Compound  Space group  Functional  Magnetic moment [μB per atom]
Mn2VTe5  P-1  r2SCAN+rVV10  1.1